First-principles data

cubic CuLi in Pm-3m, on the lattice of PdLi by r2SCAN meta-GGA => mean distance to the nearest neighbour 2.563 Å, mean distance from the Cu site to its 8 nearest neighbours 2.563 Å
monoclinic ordered PbSnSeS0.5Te0.5 in Cm, +3% biaxial strain in the (001) plane by HSE06 hybrid DFT (remark: doubtful: the cells may differ in a second way, such as a distortion that only some of them made, so their differences needn't come from the stated change) => mean distance to the nearest neighbour 2.888 Å
tetragonal CeSnO4 in P4/mmm, -4.5% biaxial strain in the (001) plane, other dimensions held by HSE06 hybrid DFT => mean distance to the nearest neighbour 2.170 Å, shortest distance from Ce to its first shell of neighbours 2.257 Å, longest distance from Ce to its first shell of neighbours 2.257 Å
tetragonal YTi2TaO8 in I-4m2, on the lattice of LaTi2TaO8 by r2SCAN meta-GGA => mean distance to the nearest neighbour 1.890 Å, mean distance from the Y site to its 8 nearest neighbours 2.408 Å
rhombohedral ordered Sn0.5Ge0.5P0.5As0.5 in R3m, on the lattice of ZnGePAs by r2SCAN meta-GGA => mean distance to the nearest neighbour 2.337 Å, mean distance from the Sn site to its 4 nearest neighbours 2.526 Å
orthorhombic Au3SF2 in Immm, +2.4% uniaxial strain along [100], other dimensions held by r2SCAN+D3(BJ) => mean distance to the nearest neighbour 2.273 Å, shortest distance from S to its first shell of neighbours 2.348 Å, longest distance from S to its first shell of neighbours 2.461 Å
monoclinic K2PbSTe in P2_1/m, +1.2% shear strain between [100] and [010] by r2SCAN meta-GGA => mean distance to the nearest neighbour 2.895 Å, shortest distance from Pb to its first shell of neighbours 2.564 Å, longest distance from Pb to its first shell of neighbours 2.564 Å
cubic ZrCoNiZn in F-43m, +1% uniaxial strain along [111], other dimensions held by r2SCAN meta-GGA => mean distance to the nearest neighbour 2.607 Å, shortest distance from Zn to its first shell of neighbours 2.606 Å, longest distance from Zn to its first shell of neighbours 2.639 Å
hexagonal tantalum diselenide in P-6m2, -3% biaxial strain in the (0001) plane, other dimensions held by r2SCAN+D3(BJ) => mean distance to the nearest neighbour 2.567 Å, shortest distance from Se to its first shell of neighbours 2.565 Å, longest distance from Se to its first shell of neighbours 2.570 Å
CsFeF6 in R-3m, on the lattice of CsOsF6 by HSE06 hybrid DFT => mean distance to the nearest neighbour 1.940 Å, mean distance from the Fe site to its 6 nearest neighbours 1.744 Å
monoclinic AlZn in Cm, on the lattice of AlCu by r2SCAN meta-GGA => mean distance to the nearest neighbour 2.568 Å, mean distance from the Zn site to its 12 nearest neighbours 2.647 Å
Ga2Al2P3Sb in R3m, +6.75% shear strain between [0001] and [1-100] by HSE06 hybrid DFT => mean distance to the nearest neighbour 2.394 Å, shortest distance from Al to its first shell of neighbours 2.369 Å, longest distance from Al to its first shell of neighbours 2.563 Å
tetragonal YRh2PtB in P4/mmm, on the lattice of LaRh2PtB by r2SCAN meta-GGA => mean distance to the nearest neighbour 2.321 Å, mean distance from the Y site to its 12 nearest neighbours 3.039 Å
AuAg2Zn in I4/mmm, on the lattice of AuCu2Zn by r2SCAN meta-GGA => mean distance to the nearest neighbour 2.676 Å, mean distance from the Ag site to its 12 nearest neighbours 2.677 Å
orthorhombic ordered Ta0.5Nb0.5 in Cmme, on the lattice of TaW by r2SCAN meta-GGA => mean distance to the nearest neighbour 2.778 Å, mean distance from the Nb site to its 14 nearest neighbours 2.981 Å
orthorhombic barium molybdate in Cmcm by DFT (PBEsol) => mean distance to the nearest neighbour 1.919 Å, lattice constant a 7.906 Å, lattice constant b 7.060 Å, lattice constant c 8.015 Å, mean distance from the Ba site to its 8 nearest neighbours 2.765 Å